First-principles data

According to PBE, the (11-20) facet of Al2PAs (P3m1, #156) (6.0 Å thick) has a CBM depth below vacuum of 4.46 eV.
At the revPBE level, the (11-20) facet of AlGaSb2 (R3m, #160) (4.4 Å thick) shows a CBM depth below vacuum of 3.45 eV.
According to PBEsol, the (11-20) surface of Zn3SSeTe (P3m1) (4.1 Å film) has a CBM depth below vacuum of 3.30 eV.
At the r2SCAN+D4 level, a free-standing 2D crystal of Sb4Se3Te3 (C2/m, #12) (2 layers thick) shows a CBM depth below vacuum of 4.52 eV.
At the revPBE+D3(BJ) level, the (010) facet of ZnMgO2 (Pmc2_1, #26) (11.2 Å thick) shows a CBM depth below vacuum of 3.22 eV.
At the HSE06@PBE level, the (11-20) facet of Al2AsSb (P3m1, #156) (6.3 Å thick) shows a CBM depth below vacuum of 4.30 eV.
At the LDA level, the (100) facet of SnSi5 (I-4m2, #119) (H-capped slab of thickness 7.9 Å) shows a CBM depth below vacuum of 3.76 eV.
At the LDA level, a free-standing 2D crystal of Si2AsP (remark: doubtful) shows a CBM depth below vacuum of 4.17 eV.
At the HSE06 level, the (11-20) facet of alpha-Bi2Mg3 (P-3m1, #164) (9.4 Å thick) shows a CBM depth below vacuum of 3.86 eV.
According to PBE, the (11-20) facet of AlGaN2 (R-3m, #166) (8.9 Å thick) has a CBM depth below vacuum of 4.35 eV.
At the PBE+D3(BJ) level, a free-standing 2D crystal of rhombohedral SbI3 (3 layers thick) shows a CBM depth below vacuum of 3.93 eV.
According to LDA, a free-standing 2D crystal of ReNbMo2S8 has a CBM depth below vacuum of 4.49 eV.
According to PBE, the (10-10) facet of wurtzite InSb (12.2 Å thick) has a CBM depth below vacuum of 4.07 eV. In experiments on InSb (F-43m), the electron affinity is 4.59 eV (300 K).
According to PBEsol+D3(BJ), the (100) facet of Cd3SSeTe (Imm2, #44) (6.6 Å thick) has a CBM depth below vacuum of 4.19 eV.
According to r2SCAN, the (010) surface of AlH3 (Pnnm) (3.7 Å film) has a CBM depth below vacuum of 2.69 eV.
At the LDA level, the (010) facet of TaAgK2S4 (Fddd, #70) (13.5 Å thick) shows a CBM depth below vacuum of 3.27 eV.
According to PBEsol, the (100) facet of HInO2 (Pmn2_1, #31) (6.6 Å thick) has a CBM depth below vacuum of 4.96 eV.
According to LDA, a sheet of WSeTe (under +1.2% of biaxial strain in its plane) (remark: doubtful) has a CBM depth below vacuum of 4.45 eV.
At the PBE0@PBE level, a free-standing 2D crystal of 1T-SnSSe (5 layers thick) (remark: doubtful) shows a CBM depth below vacuum of 5.70 eV.
At the r2SCAN level, a free-standing 2D crystal of Ge2TeSe shows a CBM depth below vacuum of 3.29 eV.
According to PBEsol+D3(BJ), the (100) surface of Ga2NAs (Pmn21) (7.1 Å film) has a CBM depth below vacuum of 4.01 eV.
At the PBEsol+D3 level, the (110) facet of AlN (F-43m, #216) (9.3 Å thick) shows a CBM depth below vacuum of 3.13 eV. In the lab, AlN (phase not stated) shows an electron affinity of 1.9 eV (clean surface, approximate).
At the r2SCAN+D3(BJ) level, the (11-20) facet of Ga2AlAs3 (P3m1, #156) (10.0 Å thick) shows a CBM depth below vacuum of 4.23 eV.
According to LDA, the (010) surface of In2Ga2AlP5 (Imm2) (7.9 Å film) has a CBM depth below vacuum of 4.42 eV.
At the r2SCAN level, a (110) slab of CsCl (film thickness ~8 Å) shows a CBM depth below vacuum of 0.45 eV.
According to HSE06, a free-standing 2D crystal of GeH has a CBM depth below vacuum of 3.16 eV.
According to revTPSS, a free-standing 2D crystal of PtS2 has a CBM depth below vacuum of 4.48 eV.
According to HSE06@PBE, a (110) slab of CdTe (ca. 9 Å thick, outermost tellurium exchanged for sulfur) has a CBM depth below vacuum of 4.41 eV.
At the PBE level, the (11-20) surface of SnSi3C2Ge2 (P3m1) (7.3 Å film) shows a CBM depth below vacuum of 4.21 eV.
At the PBEsol level, the (010) facet of Ga2AsP (Cm, #8) (11.7 Å thick) shows a CBM depth below vacuum of 3.99 eV.
According to PBE, the (100) surface of HfSnO4 (C2/m) (15.8 Å film) has a CBM depth below vacuum of 4.30 eV.
According to PBE+D3(BJ), a free-standing 2D crystal of CuCl (P4_2/ncm, #138) (4 layers thick) has a CBM depth below vacuum of 3.52 eV.